DFT results

Compound	Space group	Case	experiment	Theory	Remark	Result
R8 germanium(11-20)	-	film thickness: 12.5 Å, termination: H	-	PBEsol	-	electron affinity 4.0 eV
trigonal CGeSi2	No. 156	-	-	LDA	doubtful: the cell and its end members may not have kept one structure	energy of mixing from SiC and SiGe in the P63mc structure 466.1 meV/atom
Al2Cu	Immm	(001) surface, 12.4 Å film	bulk Al2Cu (Al2Cu type, I4/mcm): band gap = 0 eV (a metal, no gap)	RPBE	-	theoretical band gap 0.0 eV
TaWS3Se	P3m1	-	-	r2SCAN+D3(BJ)	-	lattice constant a 3.277 Å; lattice constant c 24.87 Å
rhombohedral Fe5Ni	No. 166	-	-	MEAM (force field)	without LO-TO splitting	top optical phonon 298 cm⁻¹
trigonal CaCdSn	No. 157	neutral v_{Sn} (next to 6 Ca and 3 Cd), 27-site supercell, all Δμ = 0 relative to the elemental phases	-	LAK	doubtful: it includes the strain energy of another functional's geometry	defect formation energy 1.0 eV
Au2PTe3I2	Pm	-	-	PET-OMat-S (machine-learned potential)	-	volume 30 Å³ per atom
monoclinic S3Se3Sn2Zr	No. 8	-	-	LDA	doubtful: the gap is so narrow that the bands may be inverted	mean electron mass 0.69 electron masses
cubic gallium monophosphide	-	neutral Ga_{i}, 32-atom simulation cell, Ga-rich chemical potentials	-	MS2	doubtful: it includes the strain energy of another functional's geometry	defect formation energy 4.5 eV
orthorhombic Mo2Re(1 0 0)	No. 69	7.8-Å-thick slab	-	PBEsol	-	surface energy 3.5 J/m²
rhombohedral Fe4STe7	No. 146	-	-	PBEsol	doubtful: it includes the strain energy of another functional's geometry	energy of mixing from FeTe2 and FeS2 in the Pa-3 structure 68.91 meV/atom
hexagonal MoSSe	No. 186	nanosheet, 4 monolayers	-	PBE+D3(BJ)	-	mean distance to the nearest neighbour 2.445 Å; height between the outermost atoms 21.89 Å; mean spacing of the layers 6.214 Å